Simulation summary

copper cobalt platinum sulfide (CuCoPtS₄) (space group Imma, no. 74); r²SCAN; ΔEf: -0.5 eV per atom
Ba4ZrRu3O12 (space group R-3m); r²SCAN; ΔEf: -2.4 eV per atom
LiH₂PO₃ (space group Pna2₁, no. 33); r²SCAN; ΔEf: -1.8 eV per atom
Li₂GeO₃ (space group Cmc2₁, no. 36); r²SCAN; ΔEf: -2.1 eV per atom
TiK₂Si₃O₉ (space group P6₃/m, no. 176); r²SCAN; ΔEf: -3.0 eV per atom; vs measured: formation enthalpy = -4395.1 kJ/mol (wadeite, 298 K, drop-solution calorimetry)
barium manganese uranium oxide (Ba₂MnUO₆) (space group Fm3̄m, no. 225); r²SCAN+U; ΔEf: -3.1 eV per atom
SrAg2SiSe4 (space group I222); r²SCAN+rVV10; ΔEf: -0.9 eV per atom
Ge₅As₂Te₈ (space group P3̄m1, no. 164); r²SCAN+rVV10; ΔEf: 0.0 eV per atom
GaMoSbO6 (space group P42nm); r²SCAN; ΔEf: -1.9 eV per atom
strontium copper arsenide (SrCu₂As₂) (space group I4/mmm, no. 139); r²SCAN; ΔEf: -0.6 eV per atom
NdHO (space group P4/nmm, no. 129); r²SCAN; ΔEf: -2.3 eV per atom
Bi-2234 (Cu₄Bi₂Ca₃Sr₂O₁₂); r²SCAN+rVV10; ΔEf: -1.9 eV per atom
CdLi₂SiS₄ (space group Pmn2₁, no. 31); r²SCAN; ΔEf: -1.1 eV per atom
lanthanum bismuth oxide (LaBiO₃) (space group R3̄, no. 148); r²SCAN; ΔEf: -2.5 eV per atom
In₂Ag₂SiS₆ (space group Cc, no. 9); r²SCAN; ΔEf: -0.6 eV per atom
magnesium iron fluoride (Mg₂FeF₆) (space group P4₂/mnm, no. 136); r²SCAN+U; ΔEf: -3.4 eV per atom
SnP₂O₇ (space group P1̄, no. 2); r²SCAN; ΔEf: -2.2 eV per atom
tantalum telluride (Ta₂Te) (space group P4/nmm, no. 129); r²SCAN+rVV10; ΔEf: -0.3 eV per atom
SrNi₂As₂O₈ (space group R3̄, no. 148); r²SCAN+U; ΔEf: -1.8 eV per atom
iron vanadium sulfide (FeV₂S₄) (space group C2/m, no. 12); r²SCAN; ΔEf: -1.0 eV per atom
sodium strontium tantalum oxide (NaSr₃TaO₆) (space group R3̄c, no. 167); r²SCAN; ΔEf: -3.0 eV per atom
PrTm3S6 (space group P21/m); r²SCAN; ΔEf: -2.4 eV per atom
NiRhAs (space group P4/nmm); r²SCAN; ΔEf: -0.4 eV per atom
dysprosium cadmium sulfide (Dy₂CdS₄) (space group Fd3̄m, no. 227); r²SCAN+rVV10; ΔEf: -2.0 eV per atom